DFT results

1. Ca₃AlP₃ (space group Cmce): r2SCAN formation energy ΔE_cp relative to the most competing phases 23 meV/atom
2. LaTaO₂F₄ (space group I4/m): r2SCAN+rVV10 formation energy ΔE_cp relative to the most competing phases 37 meV/atom
3. NpO₃ (space group I4/mcm): r2SCAN formation energy ΔE_cp relative to the most competing phases -68 meV/atom
4. BaRu2Ge2 (space group I4/mmm): r2SCAN formation energy ΔE_cp relative to the most competing phases 26 meV/atom